Computed values

Crystal  Space group  System  Functional  Remark  Result
SrWO4  Cmc21  -  PBE0  doubtful: it includes the strain energy of another functional's geometry  energy relative to the I41/a phase 93.00 meV atom⁻¹
scheelite-type zirconium orthogermanate  -  under biaxial strain of +1.5% in the (001) plane  LDA  -  computed VBM–CBM gap 3.70 eV
Ni2AuGa  P4/mmm  +2.4% biaxial strain in the (001) plane  WC  -  D(E) averaged from about 0.2 eV below to about 0.2 eV above EF 0.378 states/eV per atom; mean carrier speed at the Fermi energy 2.675 10⁵ m/s; E_strain 7.182 meV atom⁻¹; mean biaxial stress (tension positive) 3.574 GPa
CuNi4Al5  P4/mmm  -  rSCAN  -  computed VBM–CBM gap 0.00 eV